First-principles data

SrGaTeO5 (space group C2/c) / DFT-r2SCAN / Sr 4d contribution to N(EF) in states per eV per Sr atom: 0.009 / Ga 4s contribution to N(EF) in states per eV per Ga atom: 0.006 / Ga 4p contribution to N(EF) in states per eV per Ga atom: 0.021 / Te 5s contribution to N(EF) in states per eV per Te atom: 0.19 / Te 5p contribution to N(EF) in states per eV per Te atom: 0.026 / O 2p contribution to N(EF) in states per eV per O atom: 0.072
Ca4ZnIn2 (space group R-3m) / DFT-r2SCAN / Ca 3d contribution to N(EF) in states per eV per Ca atom: 0.48 / Zn 3d contribution to N(EF) in states per eV per Zn atom: 0.014 / In 5s contribution to N(EF) in states per eV per In atom: 0.006 / In 5p contribution to N(EF) in states per eV per In atom: 1.53
CaBi2O5 (space group Cmcm) / DFT-r2SCAN / Ca 3d contribution to N(EF) in states per eV per Ca atom: 0.037 / Bi 6s contribution to N(EF) in states per eV per Bi atom: 0.26 / Bi 6p contribution to N(EF) in states per eV per Bi atom: 0.042 / O 2p contribution to N(EF) in states per eV per O atom: 0.27
Sr3PdIn3 (space group C2/m) / DFT-r2SCAN / Sr 4d contribution to N(EF) in states per eV per Sr atom: 0.44 / Pd 4d contribution to N(EF) in states per eV per Pd atom: 0.18 / In 5s contribution to N(EF) in states per eV per In atom: 0.038 / In 5p contribution to N(EF) in states per eV per In atom: 0.66
Cu3BSe4 (space group I-42m) / DFT-r2SCAN / Cu 3d contribution to N(EF) in states per eV per Cu atom: 0.52 / B 2p contribution to N(EF) in states per eV per B atom: 0.039 / Se 4p contribution to N(EF) in states per eV per Se atom: 0.71
Ca2Au3Sn (space group Fmmm) / DFT-r2SCAN / Ca 3d contribution to N(EF) in states per eV per Ca atom: 0.22 / Au 5d contribution to N(EF) in states per eV per Au atom: 0.058 / Sn 5s contribution to N(EF) in states per eV per Sn atom: 0.037 / Sn 5p contribution to N(EF) in states per eV per Sn atom: 0.56
Nb2CTeSe (space group P3m1) / r2SCAN+rVV10 / Nb 4d contribution to N(EF) in states per eV per Nb atom: 0.32 / C 2p contribution to N(EF) in states per eV per C atom: 0.022 / Te 5s contribution to N(EF) in states per eV per Te atom: 0.006 / Te 5p contribution to N(EF) in states per eV per Te atom: 0.17 / Se 4p contribution to N(EF) in states per eV per Se atom: 0.086
eta-Ti3Zn3O / DFT-r2SCAN / Ti 3d contribution to N(EF) in states per eV per Ti atom: 1.20 / Zn 3d contribution to N(EF) in states per eV per Zn atom: 0.020 / O 2p contribution to N(EF) in states per eV per O atom: 0.052
LiCe2HfS5 (space group Cmc2_1) / DFT-r2SCAN / Ce 5d contribution to N(EF) in states per eV per Ce atom: 0.25 / Ce 4f contribution to N(EF) in states per eV per Ce atom: 1.27 / Hf 5d contribution to N(EF) in states per eV per Hf atom: 0.57 / S 3p contribution to N(EF) in states per eV per S atom: 0.034
BaInSi (space group P63/mmc) / DFT-r2SCAN / Ba 5d contribution to N(EF) in states per eV per Ba atom: 0.74 / In 5s contribution to N(EF) in states per eV per In atom: 0.025 / In 5p contribution to N(EF) in states per eV per In atom: 0.32 / Si 3p contribution to N(EF) in states per eV per Si atom: 0.26
La8SiBi5 (space group I-4) / r2SCAN+rVV10 / La 5d contribution to N(EF) in states per eV per La atom: 1.15 / La 4f contribution to N(EF) in states per eV per La atom: 0.096 / Si 3p contribution to N(EF) in states per eV per Si atom: 0.15 / Bi 6s contribution to N(EF) in states per eV per Bi atom: 0.008 / Bi 6p contribution to N(EF) in states per eV per Bi atom: 0.11
InNb3Te3 (space group P2_1/m) / r2SCAN+rVV10 / In 5s contribution to N(EF) in states per eV per In atom: 0.082 / In 5p contribution to N(EF) in states per eV per In atom: 0.11 / Nb 4d contribution to N(EF) in states per eV per Nb atom: 0.64 / Te 5s contribution to N(EF) in states per eV per Te atom: 0.006 / Te 5p contribution to N(EF) in states per eV per Te atom: 0.17
Ca2Pd7InP3 (space group I-4m2) / DFT-r2SCAN / Ca 3d contribution to N(EF) in states per eV per Ca atom: 0.20 / Pd 4d contribution to N(EF) in states per eV per Pd atom: 0.33 / In 5s contribution to N(EF) in states per eV per In atom: 0.043 / In 5p contribution to N(EF) in states per eV per In atom: 0.37 / P 3p contribution to N(EF) in states per eV per P atom: 0.49
Y3Pt5Cu2 (space group P4/mbm) / DFT-r2SCAN / Y 4d contribution to N(EF) in states per eV per Y atom: 0.45 / Pt 5d contribution to N(EF) in states per eV per Pt atom: 0.19 / Cu 3d contribution to N(EF) in states per eV per Cu atom: 0.11
CuNiMnTe3 (space group P2_1/m) / r2SCAN+rVV10 / Cu 3d contribution to N(EF) in states per eV per Cu atom: 0.20 / Ni 3d contribution to N(EF) in states per eV per Ni atom: 0.55 / Mn 3d contribution to N(EF) in states per eV per Mn atom: 0.25 / Te 5s contribution to N(EF) in states per eV per Te atom: 0.008 / Te 5p contribution to N(EF) in states per eV per Te atom: 0.47
Hf3Zr3CoGa2 (space group P-62m) / DFT-r2SCAN / Hf 5d contribution to N(EF) in states per eV per Hf atom: 0.98 / Zr 4d contribution to N(EF) in states per eV per Zr atom: 1.33 / Co 3d contribution to N(EF) in states per eV per Co atom: 0.64 / Ga 4s contribution to N(EF) in states per eV per Ga atom: 0.022 / Ga 4p contribution to N(EF) in states per eV per Ga atom: 0.34
Ag2Ni2PtO6 (space group C2/m) / r2SCAN+U / Ag 4d contribution to N(EF) in states per eV per Ag atom: 0.24 / Ni 3d contribution to N(EF) in states per eV per Ni atom: 0.27 / Pt 5d contribution to N(EF) in states per eV per Pt atom: 0.35 / O 2p contribution to N(EF) in states per eV per O atom: 0.33
Sc2CoIn (space group P4/mmm) / DFT-r2SCAN / Sc 3d contribution to N(EF) in states per eV per Sc atom: 0.47 / Co 3d contribution to N(EF) in states per eV per Co atom: 0.30 / In 5s contribution to N(EF) in states per eV per In atom: 0.027 / In 5p contribution to N(EF) in states per eV per In atom: 0.27
LaYPdAu (space group Amm2) / DFT-r2SCAN / La 5d contribution to N(EF) in states per eV per La atom: 0.90 / La 4f contribution to N(EF) in states per eV per La atom: 0.10 / Y 4d contribution to N(EF) in states per eV per Y atom: 0.76 / Pd 4d contribution to N(EF) in states per eV per Pd atom: 0.095 / Au 5d contribution to N(EF) in states per eV per Au atom: 0.054
Zr6MoTe2 (space group P-62m) / DFT-r2SCAN / Zr 4d contribution to N(EF) in states per eV per Zr atom: 0.95 / Mo 4d contribution to N(EF) in states per eV per Mo atom: 0.82 / Te 5s contribution to N(EF) in states per eV per Te atom: 0.010 / Te 5p contribution to N(EF) in states per eV per Te atom: 0.069
Zr3Cu (space group Imm2) / DFT-r2SCAN / Zr 4d contribution to N(EF) in states per eV per Zr atom: 0.89 / Cu 3d contribution to N(EF) in states per eV per Cu atom: 0.11
Ta10W (space group C2/m) / DFT-r2SCAN / Ta 5d contribution to N(EF) in states per eV per Ta atom: 0.96 / W 5d contribution to N(EF) in states per eV per W atom: 0.65
PtZnIn (space group P-62m) / DFT-r2SCAN / Pt 5d contribution to N(EF) in states per eV per Pt atom: 0.15 / Zn 3d contribution to N(EF) in states per eV per Zn atom: 0.008 / In 5s contribution to N(EF) in states per eV per In atom: 0.094 / In 5p contribution to N(EF) in states per eV per In atom: 0.31
Ag4ZnIn7 (space group P-3m1) / DFT-r2SCAN / Ag 4d contribution to N(EF) in states per eV per Ag atom: 0.052 / Zn 3d contribution to N(EF) in states per eV per Zn atom: 0.008 / In 5s contribution to N(EF) in states per eV per In atom: 0.11 / In 5p contribution to N(EF) in states per eV per In atom: 0.37
Sr2RhIr3Sn4 (space group P-4m2) / DFT-r2SCAN / Sr 4d contribution to N(EF) in states per eV per Sr atom: 0.38 / Rh 4d contribution to N(EF) in states per eV per Rh atom: 0.37 / Ir 5d contribution to N(EF) in states per eV per Ir atom: 0.51 / Sn 5s contribution to N(EF) in states per eV per Sn atom: 0.047 / Sn 5p contribution to N(EF) in states per eV per Sn atom: 0.40
CeMn4S8 (space group R-3m) / DFT-r2SCAN / Ce 5d contribution to N(EF) in states per eV per Ce atom: 0.12 / Ce 4f contribution to N(EF) in states per eV per Ce atom: 0.81 / Mn 3d contribution to N(EF) in states per eV per Mn atom: 0.45 / S 3p contribution to N(EF) in states per eV per S atom: 0.32
Fe5Pd6Pt (space group Immm) / DFT-r2SCAN / Fe 3d contribution to N(EF) in states per eV per Fe atom: 0.75 / Pd 4d contribution to N(EF) in states per eV per Pd atom: 0.23 / Pt 5d contribution to N(EF) in states per eV per Pt atom: 0.43
TbFeSi (space group P4/nmm) / DFT-r2SCAN / Tb 5d contribution to N(EF) in states per eV per Tb atom: 0.96 / Fe 3d contribution to N(EF) in states per eV per Fe atom: 0.96 / Si 3p contribution to N(EF) in states per eV per Si atom: 0.16
Sc5Co2Bi (space group I4/mcm) / DFT-r2SCAN / Sc 3d contribution to N(EF) in states per eV per Sc atom: 0.44 / Co 3d contribution to N(EF) in states per eV per Co atom: 0.29 / Bi 6s contribution to N(EF) in states per eV per Bi atom: 0.005 / Bi 6p contribution to N(EF) in states per eV per Bi atom: 0.081
Ca5MgPd6 (space group Immm) / DFT-r2SCAN / Ca 3d contribution to N(EF) in states per eV per Ca atom: 0.30 / Pd 4d contribution to N(EF) in states per eV per Pd atom: 0.14
Ba2Au4InAl3 (space group P-4m2) / DFT-r2SCAN / Ba 5d contribution to N(EF) in states per eV per Ba atom: 0.77 / Au 5d contribution to N(EF) in states per eV per Au atom: 0.097 / In 5s contribution to N(EF) in states per eV per In atom: 0.033 / In 5p contribution to N(EF) in states per eV per In atom: 0.61 / Al 3p contribution to N(EF) in states per eV per Al atom: 0.79
Nb5Mo4Al (space group P4/mmm) / DFT-r2SCAN / Nb 4d contribution to N(EF) in states per eV per Nb atom: 0.38 / Mo 4d contribution to N(EF) in states per eV per Mo atom: 0.49 / Al 3p contribution to N(EF) in states per eV per Al atom: 0.15